Simulation summary

- ScB7N8 (Amm2): PBE+D3(BJ) formation energy per atom -0.97 eV/atom
- InAlTe3 (Cm): optB88-vdW (remark: doubtful: it includes the strain energy of another functional's geometry) formation energy per atom -0.30 eV/atom
- In2Ga2SSe3 (P3m1): PBE+D3(BJ) formation energy per atom -0.53 eV/atom
- Mn4CuZnO8 (F-43m): DFT-PBEsol formation energy per atom -1.58 eV/atom
- In2Zn3 (R-3m): PET-OMat-S (machine-learned potential) formation energy per atom 0.07 eV/atom
- Fe12TmB6 (R-3m): DFT-PBE formation energy per atom -0.29 eV/atom
- BaPbZr2O6 (Pmm2): DFT-r2SCAN (remark: doubtful: it includes the strain energy of another functional's geometry) formation energy per atom -3.15 eV/atom
- AlIn2Sc4N7 (R3m): PET-OMat-S (machine-learned potential) formation energy per atom -1.17 eV/atom